First-principles data

β-Si3N4, H interstitial defect paired with a C dopant on a N site (H_i–C_N), N site, CN = 3 (Si), d_avg = 1.73 Å, M = 0 μB (q = +2), 1 μB (q = +1), metastable at q = +1 by HISS (remark: one charge is never the lowest (negative U); the pair isn't bound at some charges; this method missed its lab check) -> (+1/+2) level relative to the valence band maximum 0.73 eV, (+1/+2) level's depth below the conduction band minimum 5.90 eV
bare CoSi2(111), ending in a Si-Co-Si trilayer, ordered monolayer of the carboxylic acid C11H5F17O2 (R-COOH → RCOO* + ½ H2, R = 1H,1H,2H,2H-perfluorodecyl), 3.28 molecules per nm², 2 per cell by rev-vdW-DF2 (remark: this kind of calculation missed its lab check) -> monolayer thickness d between the uppermost atoms of the uncoated substrate and of the molecules, neglecting H 14.4 Å
protolytic cleavage of a ligand from Co(CH2CHCH2)(CO)3 by (CH3)2NNH2 yielding Co(CH3N(CH3)NH)(CO)3 and CH3CHCH2 in the gas phase by r2SCAN-D4//ωB97X-D3(BJ) (remark: the same calculation in ωB97M-V missed its lab check on activation energies) -> activation enthalpy at 298 K relative to the separated reactants on the singlet surface 74.3 kJ/mol
SiO2 (amorphous, surface OH: 4.1 nm⁻²), band of the Si-O stretch of OH bonded to Hf and Si (one mode per cell) at the reacting site before the step O-H* + O-Hf(OMe)3* → (O)2Hf(OMe)2* + MeOH (earlier: Hf(OMe)4 monomer binds at O-H and loses OMe as MeOH), simulation cell of 1.5 nm² by DFT (PBEsol) (remark: one small patch, and a learned potential made the glass) -> mean bond distance of the stretching bonds 1.663 Å
V_O at the 180° (010) DW in polar o-phase HfO2 (Pca2_1), with the tetragonal pattern reversed and the polar layers in register, which is locally Pbca, at +1% biaxial strain across the polar axis, charge +2, defect at (0.25, 0.75, 0.25) of the non-polar parent's cell, 3-fold O site, one defect per 53 Å² of wall, wall moving with oxygen crossing the cation plane by LDA on r2SCAN+rVV10 geometries (remark: not checked against measurements) -> domain-wall motion barrier without the defect, for the same wall area 0.855 eV
indiffusion of atomic fluorine at the silicon/titanium-terminated TiSi(210) surface, axes b < c < a, the most weakly bound atom of an adsorbed layer of 5.1 F atoms/nm² (5 per cell), with the others left on the surface, from its most stable site up to 2.15 Å deep to that 2.15 to 4.3 Å deep by r2SCAN+rVV10 + harmonic transition-state theory on rescaled rev-vdW-DF2 geometries and vibrations (remark: not checked against measurements) -> log₁₀(k/s⁻¹) at 200 °C -5.0, log₁₀(k/s⁻¹) at 300 °C -1.9, log₁₀(k/s⁻¹) at 400 °C 0.3
alpha-Al2O3 [R-3c], C on Al's site next to La on Al's site, in its lowest form at each charge by r2SCAN meta-GGA (remark: its two charges lie on unlike sites or axes; not checked against measurements) -> (0/+1) level relative to the valence band maximum 3.61 eV, pressure coefficient of the energy separation from the VBM up to the (+1/0) level -1 meV/GPa, d(EC − ET)/dp, +1/0 level 50 meV/GPa
single-layer α-In2Se3-structured Ga2SeTe2 with atomic planes Te/Ga/Se/Ga/Te from the bottom up, in a form that is polar, but stacked as AbBaC, on its own relaxed lattice by DFT-LDA (remark: not checked against measurements; the gap closes away from the polar form, so it's sensitive to the k-mesh) -> total energy minus that of the polar structure 25.88 meV per 5-atom cell
molybdenum (110) (clean starting surface, added chlorine coverage 1.2 nm⁻²), recoil ejection of Cl from the surface, outermost surface Cl, 3-fold coordinated to Mo, kicked straight out along the normal, lateral cell area 0.84 nm², 0 K by PBEsol on r2SCAN geometries (remark: the same calculation in r2SCAN missed its lab check on differences between elements' cohesive energies) -> neutral Cl removal energy at frozen geometry 4.74 eV
HfO2:(Mg,Ta) in the polar Pca2₁ phase, on 3.12% and 6.25% of cation sites respectively, zero pressure, one Hf29Ta2MgO64 SQS by r2SCAN+rVV10 -> volume per cation 32.90 Å^3, average anion off-centring along the polar direction, relative to the fluorite sites 0.283 Å
gaseous phosphorus trifluoride (PF3), F atom (bonded to P; one of 3 alike), one molecule in free space by CCSD(T) with a fixed core hole on r2SCAN+rVV10 geometries -> ΔBE(F 1s) vs. F bonded to H in HF(g) -0.17 eV
hexagonal GaN, Mo dopant on a Ga site (Mo_Ga), charge +1, spin 1, about C3v symmetry, nucleus: Ga with 4 N at 1.93 to 1.99 Å, 3.17 Å from the atom with the most spin, mean of 3 alike by PBEsol on HSE06 geometries -> CQ(⁶⁹Ga) 16.0 MHz, site spin magnetisation (Voronoi-cell integration) 0.014 electrons
[Pt(C3H3O4)(H2O)3]⁺ cation in water, square planar, singlet, ligand bound by 1 carboxyl O, protonated at carboxyl O; ligand, in any protonation state: malonate by ωB97M-V/SMD//B3LYP-D4 with no outer waters -> HOMO eigenvalue -9.968 eV, LUMO energy (may be a diffuse state) 0.405 eV, Gibbs energy of solvation in a continuum solvent -364.8 kJ/mol, total dipole moment (COM origin) 13.63 D
gaseous ZnEt(NEtMe), name: ethyl(ethylmethylamido)zinc by G0W0@ωB97X-D3(BJ)//ωB97X-D3(BJ) -> ionization energy of occupied level 1, counted from the highest, degenerate levels grouped 7.7 eV
Sc3OsC4 [#71] by r2SCAN meta-GGA (remark: not checked against measurements; the lattice has imaginary phonons at 295 K in one or more functionals) -> G/A (ballistic) across (111) 0.455 ×10¹⁵ S/m², direction-averaged specific Sharvin conductance 0.418 ×10¹⁵ S/m²
one excess Ca atom in hydrogenated a-Si with 10% H, +1 charge state, Fermi level at the middle of the gap, averaged over supercells using the most stable site in each by r2SCAN+rVV10 on r2SCAN geometries (remark: not checked against measurements; a learned potential made the glass; the glass settled further in some cells; charge or spin leaves the guest in some cells) -> solution energy relative to bulk Ca -1.51 eV, incorporation energy relative to an isolated Ca atom -3.74 eV
amorphous In-Ga-Zn-O (In:Ga:Zn = 10:1:1), O atom (bonded to 3 In and 1 Zn; 3.98 Å from the defect) at an O vacancy (charge +2; the missing O was bonded to 4 In; nearest metals In at 2.1 Å, In at 2.2 Å, In at 2.5 Å, In at 2.7 Å and In at 3.0 Å) by LAK on r2SCAN geometries (remark: such values missed their lab check; a learned potential made the glass; includes a lasting rearrangement of the glass) -> ¹⁷O quadrupole coupling C_Q (eQV_zz/h) 1.92 MHz
atom of ruthenium in place of silicon at the coincidence boundary between (0001)-oriented titanium and the Si-terminated (111) face of CoSi2, solute coverage 1 atom per 0.86 nm², 7:12 coincidence cell, 10.9° rotation, Ti strained -2.2% and -2.2% by DFT (PBEsol) (remark: the same calculation in r2SCAN missed its lab check; an idealized interface, with no sites tried inside the Ti; the partner has distorted; a lower, rearranged form isn't counted; the interface was relaxed in a higher electronic state; the conductor would break within itself first) -> Rice-Wang ΔW_sep per solute, solute retained on the cleaved CoSi2 surface (< 0 embrittling) -0.68 eV
La-substituted polar orthorhombic Hf0.75Zr0.25O2 with La on 6.25% of cation sites and 1.56% of the O sites vacant to compensate it, zero stress, single Hf23Zr7La2O63 SQS cell, homogeneous polarization switching with polar and spacer layers interchanged by r2SCAN meta-GGA (remark: not checked against measurements) -> polarisation switching barrier 59.9 meV per formula unit, relative energy of the reversed state (initial state = 0, dopants not redistributed) 28.9 meV per formula unit, Ps along c (ΔP/2) 44.3 μC cm⁻²
bare Pd(111), surface Pd atom (bonded to H and 9 Pd, and to Si of the adsorbate; 0.1 Å above the adsorbate-free surface's top heavy atom) beside reacted SiH2Cl2 (split into Cl2Si (on Pd) and 2 × H (on Pd)), coverage 0.95 per nm² by r2SCAN+rVV10 (remark: other products may be lower) -> interatomic distance between bonded Pd and H atoms 1.84 Å, minimum Pd–Pd bond length 2.75 Å, upper end of the Pd–Pd bond-length range 2.85 Å, length of the Pd-Si bond to the adsorbed species 2.26 Å
Si [#227], interstitial platinum atom at the Frank partial dislocation bounding an extrinsic stacking fault, Burgers vector 1/3⟨111⟩, line along ⟨110⟩, fault plane (111), core structure: 5/7 ring, with every atom fourfold, one defect per 15.4 Å of line by HSE06 on r2SCAN geometries (remark: not checked against measurements) -> equilibrium charge state q at the dislocation core for EF = E_VBM + Eg/2 0.00 e, stable q (bulk site, EF − EV = Eg/2) 0.00 e
Re [#194], shear plane (10-10), shear direction [-12-10], remaining stresses zero by r2SCAN meta-GGA (remark: in r2SCAN the structure is unstable, or nearly so, even before it's strained) -> d_min(Re–Re) at peak stress (neighbor pairs of the unstrained lattice) 2.67 Å, d_max(Re–Re) at peak stress over the neighbour pairs of the undeformed lattice 2.99 Å
a-InGaO (In:Ga = 3:1), In atom (bonded to 5 O; 2.63 Å from the defect) at an O vacancy with one H 3.6 Å away (charge -1; as H on metal; the missing O was bonded to 3 In and 1 Ga; the metals nearest to the vacant site are Ga at 1.3 Å, In at 1.7 Å, In at 2.6 Å, In at 2.6 Å and In at 3.7 Å) by r2SCAN meta-GGA (remark: not checked against measurements; a learned potential made the glass; metals trap two of the electrons, and in HSE06 such forms are almost never as stable as charge +1; without the cell's charged background, about 0.2 eV higher per unit of positive charge; with the core hole its sign may differ) -> ΔEB(In 1s, initial state) with respect to the pristine-film In average -0.07 eV, In 1s BE shift (initial state only, same atom, defective minus pristine) -0.54 eV
a-InZnO (In:Zn = 1:1), Zn atom (bonded to 4 O; 2.50 Å from the defect) at interstitial H (charge -1; as a hydroxyl; nearest metals In at 2.2 Å, Zn at 2.3 Å, Zn at 2.3 Å, Zn at 2.5 Å and Zn at 2.8 Å) by r2SCAN meta-GGA (remark: not checked against measurements; a learned potential made the glass; it may ionize in a larger cell; metals trap two of the electrons, and in HSE06 such forms are almost never as stable as charge +1; without the cell's charged background, about 0.2 eV higher per unit of positive charge; with the core hole its sign may differ) -> ΔEB(Zn 1s, initial state) with respect to the pristine-film Zn average 0.29 eV, Zn 1s BE shift (initial state only, same atom, defective minus pristine) 0.00 eV
InGaZnO4 (amorphous, surface OH: 6.9 nm⁻²), band of the Si-N stretch of N bonded to two C and Si (mixed with the symmetric N-C stretch of CH3 bonded to N; one mode per cell) at the reacting site before the step O-H* + O-SiMe2(NMe2)* → (O)2SiMe2* + HNMe2 (earlier: SiMe2(NMe2)2 binds at O-H and loses NMe2 as HNMe2), simulation cell of 1.2 nm² by DFT (PBEsol) (remark: such values missed their lab check in r2SCAN+rVV10; one small patch, and a learned potential made the glass) -> wave number (harmonic) 587 1/cm
CH3CH2CH2* → CH3CHCH2* + H* on the Si/Ti-terminated C54-TiSi2(131) surface (lattice parameters a < b < c) by rev-vdW-DF2 (remark: not checked against measurements) -> ΔE of reaction with adsorbates at infinite separation 0.19 eV
gas-phase formation of SiH2F2 and HCl from SiH2ClF and HF by protonolysis by transition-state theory with Eckart tunneling on PW6B95-D3(BJ)//ωB97X-D3(BJ) (remark: the same calculation in ωB97M-V missed its lab check on rates) -> log10 of the high-pressure-limit rate constant (cm³ molecule⁻¹ s⁻¹) at 100 °C -25.9, log10 of the high-pressure-limit rate constant (cm³ molecule⁻¹ s⁻¹) at 200 °C -23.1, log10 of the high-pressure-limit rate constant (cm³ molecule⁻¹ s⁻¹) at 300 °C -21.3, log10 of the high-pressure-limit rate constant (cm³ molecule⁻¹ s⁻¹) at 400 °C -20.0
the reaction RhCl(CO)2* → RhCl(CO)* + CO* on Rh(211) precovered with 3.7 Si per nm², 1.07 nm² cell by RPBE//rev-vdW-DF2 (remark: the clean surface's value is doubtful; the top lies below the separated reactants or products) -> change in transition-state energy from the clean surface, with both energies relative to the gas -0.23 eV
prereaction complex for the ligand exchange Ta(CH3)3Cl2(g) + Zn(C2H5)2(g) → Ta(C2H5)(CH3)2Cl2(g) + Zn(C2H5)(CH3)(g), multiplicity = 1 by PBE0-D3(BJ)//ωB97X-D3(BJ) (remark: not checked against measurements) -> relative enthalpy ΔH at 298 K (isolated reactants taken as zero) -13.3 kJ/mol
HfSiO4 [I41/amd], Co on Hf's site, charge -2, spin 3/2, about Cs symmetry, nucleus: Si with 4 O at 1.60 to 1.63 Å, 3.49 Å from the atom with the most spin by HSE06 hybrid DFT (remark: the isotropic part lacks core polarization) -> eigenvalue of A(²⁹Si) closest to zero -2.42 MHz, ²⁹Si principal hyperfine coupling constant (intermediate in magnitude) -2.56 MHz, ²⁹Si HF tensor principal value Aii (largest in magnitude) -4.08 MHz
β-Ga2O3 [C2/m], C on O's site next to a vacancy of O, on the O site with 4 Ga neighbours at a mean 2.01 Å and the O site with 3 Ga neighbours at a mean 1.87 Å, net spin 0 μB at charge +2 and 1 μB at charge +1, in a metastable form at charge +1 by HISS (remark: one charge is never the lowest (negative U); this method missed its lab check) -> (+1/+2) level relative to the valence band maximum 4.23 eV, (+1/+2) level's depth below the conduction band minimum 1.16 eV
the aqueous cleavage of the Si-C bond of SiF3-CH2SiH3 (a cluster model of SiC or SiCO) by HF with H3O⁺, 3 further explicit waters, etchant at 1 mol/L, its parts already together, associative path by B3LYP-D4/C-PCM (remark: this method missed its lab check) -> free energy difference at 25 °C between the two points that fix the ωB97M-V barrier (upper minus lower) 163.3 kJ/mol